Calculations on CH2N adsorbed on Si-terminated Mo3Si(110) precovered with 11.8 N per nm² (1.35 nm² cell) with rev-vdW-DF2 (remark: this method missed its lab check on clean surfaces; the surface itself rearranges; the layer rearranges into a higher form than its reference, and a lower one may exist; the layer has a lower arrangement that the search missed; may include a further rebuilding of the surface) yield a formation energy taking CH4(g), NH3(g) and H2(g) as reference states of 0.88 eV and an adsorption energy penalty vs. the clean surface (positive = weaker binding) of -0.09 eV.

With r2SCAN+rVV10//rev-vdW-DF2, we obtain for atomic O adsorbed on Mo(110) precovered with 3.6 PF3 per nm² (1.12 nm² cell) (remark: the same calculation in rev-vdW-DF2 missed its lab check on clean surfaces) a formation energy w.r.t. H2O(g) + H2(g) of -1.88 eV and an adsorption energy penalty vs. the clean surface (positive = weaker binding) of 0.03 eV.

With optB88-vdW//rev-vdW-DF2, we obtain for atomic N on MeCp-precovered (1.9 nm⁻²) Rh(111) (1.57 nm² cell) (remark: the same calculation in rev-vdW-DF2 missed its lab check on clean surfaces) a formation energy w.r.t. NH3(g) + H2(g) of 0.35 eV.

Calculations on Ta(CH3O)3 adsorbed on Al-terminated Al3Ta(110) precovered with 10.8 O per nm² (1.4 nm² cell) with rev-vdW-DF2 (remark: this method missed its lab check on clean surfaces; the surface itself rearranges; the layer rearranges into a lower form than its reference) yield a ΔEf [Ta(s), CH4(g), H2O(g), H2(g) reference] of -1.90 eV and an adsorption energy penalty vs. the clean surface (positive = weaker binding) of -1.59 eV.

With optB88-vdW//rev-vdW-DF2, we obtain for SiH2I adsorbed on Co/Si-terminated CoSi(100) precovered with 3.2 Me-amd per nm² (1.56 nm² cell, Me-amd: N,N'-dimethylacetamidinate) (remark: the same calculation in rev-vdW-DF2 missed its lab check on clean surfaces; the layer has a lower arrangement that the search missed) a formation energy taking SiH4(g), HI(g) and H2(g) as reference states of -1.60 eV.

Calculations on CH2OH adsorbate on Ru(0001) with a preadsorbed chd density of 1.9 nm⁻² (1.59 nm² cell, chd: 1,3-cyclohexadiene) with RPBE//rev-vdW-DF2 (remark: the same calculation in rev-vdW-DF2 missed its lab check on clean surfaces) yield a formation energy taking CH4(g), H2O(g) and H2(g) as reference states of 1.95 eV.

Calculations on substitutional Ga on the Si site near the interface of SiO2 on the polar faces of Al0.25Ga0.75N (5.8 Å into the amorphous SiO2 from interface 2, the N face, (000-1), of Al0.25Ga0.75N against SiO2, at a site bonded to 4 O, Fermi level at the VBM of Al0.25Ga0.75N, against α-Ga and Si) with HISS (remark: one site in one model; a hybrid's energy for a metal is a doubtful reference; not checked against measurements) yield an E_form(q = 0) of 5.79 eV and an E_form(q = -1) of 6.91 eV.

Calculations on CHC(ads) on N-precovered Ir(111) with an N areal density of 3.9 × 10^14 cm⁻² (1.03 nm² cell) with optB88-vdW//rev-vdW-DF2 (remark: the same calculation in rev-vdW-DF2 missed its lab check on clean surfaces) yield a formation energy w.r.t. CH4(g) + H2(g) of 3.17 eV and an adsorption energy penalty vs. the clean surface (positive = weaker binding) of 0.55 eV.

Calculations on interstitial O near the interface of SiO2 on Si0.5Ge0.5(001) strained to Si (0.3 Å into the amorphous SiO2 from interface 1, bonded to 2 Si at charge 0, bonded to 2 Si at charge -2, Fermi level at the VBM of Si0.5Ge0.5, against O2 molecules) with HISS (remark: one site in one model; its rebonding leaves an atom further out short of a bond; not checked against measurements) yield an E_form(q = -1) of -0.32 eV and an E_form(q = -2) of 0.66 eV.

With optB88-vdW//rev-vdW-DF2, we obtain for Al(iPr-amd)(C2H5) adsorbed at the Al-terminated Ni2Al3(10-11) surface (iPr-amd: N,N'-diisopropylacetamidinate) (remark: the same calculation in rev-vdW-DF2 missed its lab check) a ΔEf [Al(s), CH4(g), NH3(g), H2(g) reference] of 4.55 eV.

Calculations on cyclo[CCCHCHCH] on the Al/Cu-terminated η2-CuAl(001) surface (b < c < a setting) with rev-vdW-DF2 (remark: this method missed its lab check) yield a formation energy w.r.t. CH4(g) + H2(g) of 5.67 eV.

Calculations on RuH(PF3)4 adsorbed on the Al/Ru-terminated RuAl(110) surface with r2SCAN+rVV10//rev-vdW-DF2 (remark: the same calculation in rev-vdW-DF2 missed its lab check; the slab's lower magnetic state isn't used) yield a ΔEf [Ru(s), HF(g), PH3(g), H2(g) reference] of -12.01 eV.

Calculations on interstitial oxygen near the interface between amorphous Al2O3 and bixbyite In2O3(001) (0.0 Å into the amorphous Al2O3 from interface 2, bonded to 2 Al + 1 O at charge +2, bonded to 4 In at charge -2, Fermi level at the VBM of bixbyite In2O3, against O2 molecules) with HISS (remark: one site in one model; the defect moves or rebonds away from this site; not checked against measurements) yield an E_form(q = -2) of 7.54 eV.

Calculations on C-on-Si substitution near the SiO2/4H-SiC interface in polar-face model 3 (0.8 Å into the 4H-SiC from interface 1, the Si face, (0001), of 4H-SiC against SiO2, at a site bonded to 3 C + 1 O, Fermi level at the VBM of 4H-SiC, against graphite and Si) with HSE06 hybrid DFT (remark: one site in one model; not checked against measurements) yield an E_form(q = +1) of 5.36 eV, an E_form(q = 0) of 5.28 eV, an E_form(q = -1) of 7.66 eV and an E_form(q = -2) of 10.67 eV.

Calculations on interstitial H near the interface of amorphous ZrO2 on amorphous Al2O3 (1.6 Å into the amorphous ZrO2 from interface 2, bonded to 1 O at charge +1, bonded to 2 Zr at charge -1, Fermi level at the VBM of amorphous ZrO2, against H2 molecules) with HSE06 hybrid DFT (remark: one site in one model; its depth differs with its charge; not checked against measurements) yield an E_form(q = +1) of -2.96 eV and an E_form(q = -1) of 4.16 eV.

With r2SCAN+rVV10//rev-vdW-DF2, we obtain for the Al(CH3)2/NiAl(110) adsorption system (Al/Ni-terminated, 7.5 CH3/nm² preadsorbed) (0.94 nm² cell) (remark: the same calculation in rev-vdW-DF2 missed its lab check on clean surfaces; the layer rearranges into a higher form than its reference, and a lower one may exist; an adsorbed state may be short-lived; the layer has a lower arrangement that the search missed) a formation energy with Al(s), CH4(g) and H2(g) as reference states of 1.12 eV and an adsorption energy penalty vs. the clean surface (positive = weaker binding) of 0.95 eV.

Calculations on OH* on Al/Cu-terminated θ-CuAl2(101) with RPBE//rev-vdW-DF2 (remark: the same calculation in rev-vdW-DF2 missed its lab check) yield a formation energy w.r.t. H2O(g) + H2(g) of -0.86 eV.

With HISS, we obtain for Cl_i in a-In-Ga-Zn-O (In:Ga:Zn = 3:1:1) (at a site where it rests at charge -1 as a chloride ion, with Cl bonded to In at 2.52 Å, In at 2.56 Å, In at 2.71 Å, Fermi level at the conduction band minimum, against ½Cl2) (remark: a learned potential made the glass; not checked against measurements; one site in one model; includes a lasting rearrangement of the glass) an E_form, charge state -1 of -1.68 eV.

With HISS, we obtain for a Ga vacancy near the GaN(1-100)/SiO2 interface (3.4 Å into the GaN from interface 2, at a site bonded to 4 N, Fermi level at the VBM of GaN, against α-Ga) (remark: one site in one model; the defect moves or rebonds away from this site; a hybrid's energy for a metal is a doubtful reference; not checked against measurements) an E_form(q = +3) of 4.80 eV and an E_form(q = +2) of 6.19 eV.

With PBEsol on r2SCAN geometries, we obtain for a neutral Al vacancy in NbAl3 (I4/mmm) (remark: not checked against measurements) a formation energy relative to bulk Al of 2.29 eV.

Calculations on atomic H adsorbed on Si-terminated TaSi2(10-12) precovered with 5.2 Cl per nm² (1.53 nm² cell) with optB88-vdW//rev-vdW-DF2 (remark: the same calculation in rev-vdW-DF2 missed its lab check on clean surfaces) yield an energy of formation from H2(g) of -0.27 eV and an adsorption energy penalty vs. the clean surface (positive = weaker binding) of 0.06 eV.

With r2SCAN meta-GGA, we obtain for W on Ga's site near the interface of amorphous HfO2 on amorphous InGa3Zn2O8 (0.9 Å into the amorphous InGa3Zn2O8 from interface 2, at a site bonded to 4 O, Fermi level at the VBM of amorphous InGa3Zn2O8, against bcc W and α-Ga) (remark: one site in one model; includes a wider rearrangement of the stack; not converged with the cell's size; not checked against measurements) an E_form(q = +3) of -4.56 eV.

Calculations on N on O's site near the interface of amorphous HfO2 on amorphous In3GaZn2O8 (0.5 Å into the amorphous In3GaZn2O8 from interface 1, at a site bonded to 1 Ga + 1 Hf + 1 Zn, Fermi level at the VBM of amorphous In3GaZn2O8, against N2 molecules and O2 molecules) with HISS (remark: one site in one model; not checked against measurements) yield an E_form(q = +1) of 3.34 eV and an E_form(q = 0) of 5.04 eV.

With HISS, we obtain for substitutional Zn on an Hf site near the amorphous HfO2/amorphous InGaZn4O7 interface (1.9 Å into the amorphous HfO2 from interface 2, at a site bonded to 8 O, Fermi level at the VBM of amorphous InGaZn4O7, against hcp Zn and hcp Hf) (remark: one site in one model; includes a wider rearrangement of the stack; a hybrid's energy for a metal is a doubtful reference; not checked against measurements) an E_form(q = -2) of 13.68 eV.

With optB88-vdW//rev-vdW-DF2, we obtain for SiH2CH3 on Ni-terminated δ-Ni2Si(100) (b < a < c setting) with 5.7 Cl nm⁻² preadsorbed (1.05 nm² cell) (remark: the same calculation in rev-vdW-DF2 missed its lab check on clean surfaces; the layer rearranges into a higher form than its reference, and a lower one may exist) a formation energy taking CH4(g), SiH4(g) and H2(g) as reference states of -1.06 eV and an adsorption energy penalty vs. the clean surface (positive = weaker binding) of 0.47 eV.

Calculations on interstitial O in amorphous In-Ga oxide (In:Ga = 3:1) (at a site where it rests at charge 0 as a peroxide ion, with O bonded to Ga at 2.04 Å, In at 2.14 Å, and O bonded to In at 2.16 Å, In at 2.32 Å, In at 2.40 Å, Fermi level at the conduction band minimum, against ½O2) with HSE06 hybrid DFT (remark: a learned potential made the glass; not checked against measurements, and a related check on crystals missed; one site in one model; includes a lasting rearrangement of the glass) yield an E_form, charge state -2 of -0.04 eV.

Calculations on F at an interstitial site in amorphous InGaZnO4 formed by cooling at 3 K/ps (at a site where it rests at charge -1 as a fluoride ion, with F bonded to Zn at 2.04 Å, In at 2.23 Å, Zn at 2.30 Å, In at 2.43 Å, Fermi level at the conduction band minimum, against ½F2) with HSE06 (relaxed in HSE06) (remark: a learned potential made the glass; not checked against measurements; one site in one model; includes a lasting rearrangement of the glass) yield an E_form, charge state -1 of -3.15 eV.

With r2SCAN meta-GGA, we obtain for extra In atom at an interstitial site near the amorphous Al2O3/amorphous InGaZn4O7 interface (4.6 Å into the amorphous Al2O3 from interface 1, bonded to 5 O at charge +3, bonded to 1 Al + 3 O at charge +1, Fermi level at the VBM of amorphous InGaZn4O7, against tetragonal In) (remark: one site in one model; not converged with the cell's size; not checked against measurements) an E_form(q = +2) of -1.52 eV.

With HISS, we obtain for a Ga vacancy near the GaN(0001)/Al2SiO5 interface (6.1 Å into the GaN from interface 1, the Ga face, (0001), of GaN against Al2SiO5, at a site bonded to 4 N, Fermi level at the VBM of GaN, against α-Ga) (remark: one site in one model; a hybrid's energy for a metal is a doubtful reference; not checked against measurements) an E_form(q = 0) of 7.94 eV, an E_form(q = -1) of 9.68 eV, an E_form(q = -2) of 11.91 eV and an E_form(q = -3) of 14.53 eV.

Calculations on an adsorbed H atom on Si-terminated tetragonal WSi2(112) in the presence of preadsorbed Cl (9.6 atoms nm⁻²) (1.24 nm² cell) with RPBE//rev-vdW-DF2 (remark: the same calculation in rev-vdW-DF2 missed its lab check on clean surfaces; the surface itself rearranges; the layer rearranges into a lower form than its reference; the search may have missed a lower arrangement of the layer; may include a further rebuilding of the surface) yield an energy of formation from H2(g) of 0.04 eV and an adsorption energy penalty vs. the clean surface (positive = weaker binding) of 0.56 eV.

Calculations on interstitial H near the interface of ZrO2/SiO2 on Si(001) (0.3 Å into the amorphous SiO2 from interface 4, the lower (001) face of Si against SiO2, bonded to 1 O at charge +1, bonded to 1 Si at charge -1, Fermi level at the VBM of Si, against H2 molecules) with r2SCAN meta-GGA (remark: one site in one model; not checked against measurements) yield an E_form(q = 0) of 1.44 eV.

With r2SCAN meta-GGA, we obtain for O_i close to the Si(001)–HfSiO4 boundary (0.8 Å into the Si from interface 2, the lower (001) face of Si against HfSiO4, bonded to 2 Si at charge 0, bonded to 1 Hf + 1 Si at charge -2, Fermi level at the VBM of Si, against O2 molecules) (remark: one site in one model; not checked against measurements) an E_form(q = 0) of -3.66 eV.